crystal	case	functional	remark	average polar displacement of Mg along a [Å]	polar displacement parallel to b averaged over magnesium sites [Å]	average polar displacement of Mg along c [Å]	point-charge polarization with formal ionic charges [μC/cm²]
rock-salt MgO with 2 B for Mg and 2 N for O in 16 formula units	lowest arrangement found, stress-free, space group Cc, pseudocubic axes a ≤ b ≤ c	r2SCAN+rVV10	not checked against measurements; the rock-salt cell is probably only metastable; includes local shifts around the defects	0.059	0.000	0.066	36.7